Computed values

We ran r²SCAN ΔSCF on r²SCAN+rVV10 geometries on a C atom (bonded to H, 2 C and Hf; one of 10 alike) of intact adsorbed HfCp2Me2 on dehydrated amorphous SiO2 surface exposing strained silicon atoms and bearing 1.4 free OH groups per square nanometer (coverage 0.69 per nm²) (remark: its lab check passed, but had no case like this; one small patch, and a learned potential made the glass; the surface is metastable, as it has a lower form; partly dissociated, with a bond stretched by over 18%; at best metastable, as a reacted form is lower) and found that its C 1s core-level binding energy (CLBE, from the surface's pre-adsorption vacuum level, aligned to one measured peak) is 291.45 eV. We ran harmonic transition-state theory on optB88-vdW//rev-vdW-DF2 on conversion of the ring species cyclo[CH2CH2CH2CH2CH2CH2]* to cyclo[CH2CH2CH2CH2CH2CH]* with release of H* onto Ir(100) (remark: the same calculation in rev-vdW-DF2 missed its lab check on barriers) and found that its decadic logarithm of the forward rate coefficient in s⁻¹ at 200 °C is 8.4, its decadic logarithm of the forward rate coefficient in s⁻¹ at 300 °C is 9.1, its decadic logarithm of the forward rate coefficient in s⁻¹ at 400 °C is 9.7, its log10 k_b (s⁻¹ per site, unit coverages) at 300 °C is 6.6 and its log10 of the fraction of gas-phase collisions with the surface that lead to reaction at 300 °C is 0.0. We ran r2SCAN meta-GGA on an O atom (neighbours Zn at 1.95 Å (which has 4 O), Zn at 1.99 Å (4 O), Zn at 2.05 Å (4 O), Ga at 2.14 Å (4 O); 2.55 Å from the defect) at an O vacancy holding one H (charge +1; as H on metal; the missing O was bonded to 2 In, 1 Ga and 1 Zn; nearest metals Ga at 1.7 Å, In at 2.2 Å, In at 2.5 Å, Zn at 2.5 Å and Ga at 3.2 Å) in amorphous multicomponent oxide with In, Ga and Zn cations in a mole ratio of 2:1:3 (remark: not checked against measurements; a learned potential made the glass; without the cell's charged background, about 0.2 eV higher per unit of positive charge; with the core hole its sign may differ) and found that its initial-state chemical shift of the O 1s binding energy from its mean in the defect-free film is 0.24 eV and its O 1s binding energy shift in the initial-state approximation, relative to the same atom without the defect is 0.38 eV. When the reaction Sc* + 3 F* + H(Me2amd)(g) → Sc vacancy + ScF2(Me2amd)(g) + HF(g) (Me2amd = N,N'-dimethylacetamidinate) at a top Sc atom (originally bonded to 6 F) on six-coordinated surface site of ScF3(100) (1.62 nm² cell) is calculated with RPBE//r²SCAN+rVV10 (remark: r2SCAN+rVV10 missed its lab check on which materials etch; includes a rearrangement of the surface; the vacancy's form may be peculiar to r2SCAN+rVV10), the total reaction energy per atom removed is 4.29 eV. We ran r²SCAN+rVV10 on a surface N atom (bonded to 5 Ti, and to Ta of the adsorbate; 0.1 Å above the adsorbate-free surface's top heavy atom) beside intact adsorbed TaF5 on bare TiN(100) (coverage 0.86 per nm²) and found that its d_min(N–Ti) is 2.09 Å, its longest N–Ti bond length is 2.21 Å and its distance from surface N to the bonded Ta atom of the adsorbate is 2.03 Å. We ran HSE06 hybrid DFT on the N-Mg pair (N(C)–Mg(Si)) in 4H-SiC (space group P63mc) (in its lowest form at each charge) (remark: not checked against measurements) and found that its lowest principal value of the defect elastic dipole, q = +1, Fermi energy at the valence-band maximum (expansion positive) is -0.4 eV, its elastic dipole P_mid (intermediate eigenvalue, positive for outward expansion of the crystal), charge +1, E_F = VBM is 5.5 eV and its elastic dipole tensor, max. principal value (q = +1, E_F at VBM, > 0 for expansion) is 14.0 eV. We ran r²SCAN+rVV10 on the reaction HI(g) → I(surface) + 1/2 H2(g) on initially bare Ru(10-10), after adsorbing 2.2 I per nm² (0.92 nm² cell) (remark: this method missed its lab check; r2SCAN+rVV10's magnetism here may be an artefact) and found that its mean differential reaction energy over the range from zero to this coverage is -2.59 eV. When an added O atom (bonded to 1 Ta at 2.02 Å and 2 Hf at 2.12 Å; 1.9 Å into the amorphous HfO2 from the electrode's outer plane) at interstitial O (1.9 Å into the amorphous HfO2 from the electrode's outer plane) in a stack of amorphous HfO2 film with TaN(001) top and bottom electrodes and 4.8 × 10¹⁴ cm⁻² of extra oxygen is calculated with PBEsol ΔSCF on r²SCAN geometries (remark: atoms' shifts narrowly missed their lab check; one small model of the interface; the stack has a lower, rebuilt form; includes a wider rearrangement of the stack; the shift's zero is unsure by a few tenths of an eV), the ΔE_B(O 1s) relative to the mean E_B 3 to 5.5 Å from the metal in amorphous HfO2 without the defect is -0.89 eV, the initial-state O 1s binding-energy shift with respect to the mean peak position 3–5.5 Å from the metal in amorphous HfO2 without the defect is -0.56 eV and the final-state relaxation contribution to the O 1s BE shift relative to the average for atoms 3 to 5.5 Å from the metal in pristine amorphous HfO2 is -0.33 eV.